Computed values

* PaYO4(1 1 0) (I41/amd), 7.5 Å thick film: r²SCAN0 ionization potential 6.4 eV
* Cd4SSeTe2 (Pm), Sb substituting for S, 1 in 4: HSE (remark: doubtful) net spin moment of the cell 1 μB
* Al3GaN4 (Pmc21), In_{Al} (site 1 of 3), 1/12 substitution: SevenNet-0 (machine-learned potential) substitution energy 3.7 eV
* MoTiN2(11-20) (P63/mmc), 7.2 Å thick film: GGA-PBE mean distance to the nearest neighbour 2.033 Å, distance between the film's outermost nuclei 5.660 Å, shortest distance between two atoms 1.933 Å
* ZnMg2O3 (I4/mmm): GGA-PBEsol formation energy -2.3 eV per atom
* Ge4Se3Te, Li substituting for Ge (next to 2 Se and 1 Te) in a sheet, 1 in 16: GGA-PBEsol (remark: doubtful: the k-mesh, or the interpolation on it, may be too coarse) lattice constant a 7.936 Å, lattice constant b 8.162 Å, height between the outermost atoms 3.172 Å
* Ni2FeBr6 (C2/m): GGA-PBEsol net magnetic moment 0.9 μB per atom
* Al3In2PAs4(0 1 0) (Imm2), 4.1 Å thick film: GGA-PBEsol theoretical smallest direct gap 1.632 eV
* Ga2TeSe (P-3m1), two-dimensional crystal, 1 ML: vdW-DF-cx (remark: doubtful) electron affinity 4.1 eV
* NbTa2Ge6 (C222): SevenNet-0 (machine-learned potential) (remark: without LO-TO splitting) highest zone-center phonon frequency 222 cm⁻¹
* CaF2-type CoSi2, Pd_{Co}, 1/8 substitution: r²SCAN density of states within about 0.4 eV of the Fermi level 0.295 states/eV per atom
* cubic CdTe(1 1 0), 7.0 Å thick film: revPBE electron affinity 3.7 eV [lab value: CdTe (zinc blende, F-43m): electron affinity = 4.28 eV (300 K)]